DFT results

vdW-DF3-opt2 run on monoclinic Pb4Sn4Se2TeS5 (Pm, No. 6) (remark: doubtful: it includes the strain energy of another functional's geometry) finished: mixing enthalpy with respect to R3m Pb2Sn2SeTe3 and R3m Pb2Sn2SeS3 = 13.35 meV per atom